Simulation summary

According to PBE+D3(BJ), InSb3Se2Te4 (Cm) has a lattice parameter a of 19.66 Å, a b-axis lattice constant of 4.205 Å, a unit cell dimension c of 7.208 Å, a density of 6.457 g/cc, a mean distance to the closest neighbouring atom of 2.885 Å and an interaxial angle β in the conventional cell of 97.41 °. At the PBE level, Ba2Sn2Se3Te3 (P-6m2) (P = 2 GPa) shows a lattice parameter a of 7.269 Å, a unit cell dimension c of 6.893 Å, a density of 5.958 g/cc, a mean distance to the closest neighbouring atom of 2.994 Å and an average of the 8 shortest interatomic distances from the Sn site of 3.012 Å. At the PBE level, KNaCo4Se4 (C2/m) (under biaxial strain of -1.5% in the (001) plane) shows a lattice parameter a of 13.23 Å, a b-axis lattice constant of 3.806 Å, a unit cell dimension c of 7.769 Å, a density of 5.407 g/cc, a mean distance to the closest neighbouring atom of 2.514 Å and a shortest Co–neighbor distance in the first coordination shell of 2.330 Å. According to PBE, Cd8SSe4Te3 (P3m1) (under biaxial strain of -0.5% in the (0001) plane) has a lattice parameter a of 4.450 Å, a unit cell dimension c of 29.37 Å, a density of 5.373 g/cc, a mean distance to the closest neighbouring atom of 2.703 Å, a shortest Cd–neighbor distance in the first coordination shell of 2.567 Å and a maximum first-shell Cd–neighbour separation r_max of 2.867 Å. When LiZnN (F-43m) is measured, a = 4.89 Å (C1 type, ordered) and the density is 4.61 g/cm³ (antifluorite type). According to PBE, LiZnN (F-43m) has a lattice parameter a of 4.926 Å, a density of 4.798 g/cc and a mean distance to the closest neighbouring atom of 2.133 Å. At the PBE level, Fe3AsO7 (R3m) (magnetic moments reversed on every other (0001) plane) shows a lattice parameter a of 8.204 Å, a unit cell dimension c of 7.013 Å, a density of 4.320 g/cc and a mean distance to the closest neighbouring atom of 1.803 Å. At the rev-vdW-DF2 level, TiPtSe2Te2 (P-3m1) (P = 2 GPa) shows a lattice parameter a of 3.790 Å, a unit cell dimension c of 11.12 Å, a density of 7.876 g/cc, a mean distance to the closest neighbouring atom of 2.637 Å, a shortest Te–neighbor distance in the first coordination shell of 2.658 Å and a maximum first-shell Te–neighbour separation r_max of 2.658 Å. At the PBE level, a two-dimensional (2D) nanosheet of gold(I) sulfate (remark: doubtful) shows a lattice parameter a of 5.209 Å. According to PBEsol, TaWC2 (R-3m) has a lattice parameter a of 3.107 Å, a unit cell dimension c of 15.17 Å, a density of 15.26 g/cc and a mean distance to the closest neighbouring atom of 2.190 Å. According to PBEsol, WMo2Si6 (C222) (-1% uniaxial strain along [100]) has a lattice parameter a of 4.532 Å, a b-axis lattice constant of 7.931 Å, a unit cell dimension c of 6.596 Å, a density of 7.625 g/cc, a mean distance to the closest neighbouring atom of 2.556 Å and a shortest Si–neighbor distance in the first coordination shell of 2.548 Å. According to PBE, NbAsO5 (P4/nmm) (+1% uniaxial strain along [110]) has a lattice parameter a of 6.788 Å, a unit cell dimension c of 4.133 Å, a density of 4.323 g/cc, a mean distance to the closest neighbouring atom of 1.726 Å, a shortest O–neighbor distance in the first coordination shell of 1.705 Å and a maximum first-shell O–neighbour separation r_max of 1.778 Å. According to PBEsol, CrFeB4 (P-6m2) (under uniaxial strain of +2% in the [1-100] direction) has a lattice parameter a of 2.810 Å, a unit cell dimension c of 6.919 Å, a density of 5.386 g/cc, a mean distance to the closest neighbouring atom of 1.868 Å, a shortest Cr–neighbor distance in the first coordination shell of 2.119 Å and a maximum first-shell Cr–neighbour separation r_max of 2.139 Å. At the r²SCAN level, KBiO2 (R-3m) (P = 5 GPa) shows a lattice parameter a of 3.536 Å, a unit cell dimension c of 18.22 Å, a density of 7.072 g/cc, a mean distance to the closest neighbouring atom of 2.479 Å, a shortest K–neighbor distance in the first coordination shell of 2.699 Å and a maximum first-shell K–neighbour separation r_max of 2.699 Å. Experiment gives InSb (zincblende, F-43m) a density of 5.7751 g/cm³ (300 K). At the PBEsol level, NaCl-type indium(III) antimonide shows a lattice parameter a of 6.037 Å, a density of 7.142 g/cc and a mean distance to the closest neighbouring atom of 3.018 Å. At the r²SCAN+D3(BJ) level, TaMoS2Te2 (P3m1) shows a lattice parameter a of 3.426 Å, a unit cell dimension c of 13.07 Å, a density of 7.447 g/cc and a mean distance to the closest neighbouring atom of 2.549 Å. At the PBEsol level, TiSiC2 (P63mc) (under uniaxial strain of +0.8% in the [0001] direction) shows a lattice parameter a of 3.219 Å, a unit cell dimension c of 10.37 Å, a density of 3.568 g/cc, a mean distance to the closest neighbouring atom of 1.919 Å, a shortest C–neighbor distance in the first coordination shell of 1.885 Å and a maximum first-shell C–neighbour separation r_max of 2.111 Å. According to r²SCAN, Pb3ZrTi2O9 (Pmm2) (under biaxial strain of +1% in the (001) plane) has a lattice parameter a of 4.019 Å, a b-axis lattice constant of 11.95 Å, a unit cell dimension c of 4.242 Å, a density of 7.764 g/cc, a mean distance to the closest neighbouring atom of 2.030 Å and a shortest Ti–neighbor distance in the first coordination shell of 1.764 Å. According to PBE, MoWN2 (P-3m1) (-1.2% uniaxial strain along [0001]) has a lattice parameter a of 2.869 Å, a unit cell dimension c of 5.677 Å, a density of 12.63 g/cc, a mean distance to the closest neighbouring atom of 2.178 Å, a shortest W–neighbor distance in the first coordination shell of 2.176 Å and a maximum first-shell W–neighbour separation r_max of 2.176 Å. At the PBEsol level, In2Ga2As3Sb (Cm) (-1.5% biaxial strain in the (001) plane) shows a lattice parameter a of 13.78 Å, a b-axis lattice constant of 4.158 Å, a unit cell dimension c of 7.446 Å, a density of 5.646 g/cc, a mean distance to the closest neighbouring atom of 2.515 Å and a shortest In–neighbor distance in the first coordination shell of 2.605 Å. According to PBE, Ga2AsBi (P-4m2) (under biaxial strain of -1.5% in the (110) plane) has a lattice parameter a of 4.301 Å, a unit cell dimension c of 6.049 Å, a density of 6.285 g/cc, a mean distance to the closest neighbouring atom of 2.589 Å, a shortest Bi–neighbor distance in the first coordination shell of 2.717 Å and a maximum first-shell Bi–neighbour separation r_max of 2.717 Å. At the PBEsol level, Hf2ZrTi3N6 (Cm) (under biaxial strain of +1% in the (001) plane) shows a lattice parameter a of 13.64 Å, a b-axis lattice constant of 3.135 Å, a unit cell dimension c of 6.161 Å, a density of 8.764 g/cc, a mean distance to the closest neighbouring atom of 2.136 Å and a shortest Ti–neighbor distance in the first coordination shell of 2.062 Å. According to PBEsol, GaAlAs2 (P3m1) has a lattice parameter a of 4.010 Å, a unit cell dimension c of 19.81 Å, a density of 4.452 g/cc, a mean distance to the closest neighbouring atom of 2.460 Å, a shortest As–neighbor distance in the first coordination shell of 2.456 Å and a maximum first-shell As–neighbour separation r_max of 2.473 Å. Measurements on unstrained GeO2 (rutile, P42/mnm) find a density of 6.2777 g/cm³ (298 K, X-ray density). Measurements on unstrained GeO2 (α-cristobalite type, P41212) find a = 4.99, c = 7.06 Å. According to PBE, α-cristobalite GeO2 (P41212) (+1% biaxial strain in the (001) plane) has a lattice parameter a of 5.129 Å, a unit cell dimension c of 7.275 Å, a density of 3.631 g/cc, a mean distance to the closest neighbouring atom of 1.779 Å, a shortest Ge–neighbor distance in the first coordination shell of 1.779 Å and a maximum first-shell Ge–neighbour separation r_max of 1.784 Å. At the PBEsol level, PtNi3Si4 (Pm) (under biaxial strain of -1.5% in the (001) plane) shows a lattice parameter a of 5.140 Å, a b-axis lattice constant of 3.355 Å, a unit cell dimension c of 5.758 Å, a density of 8.085 g/cc, a mean distance to the closest neighbouring atom of 2.291 Å and a shortest Pt–neighbor distance in the first coordination shell of 2.357 Å.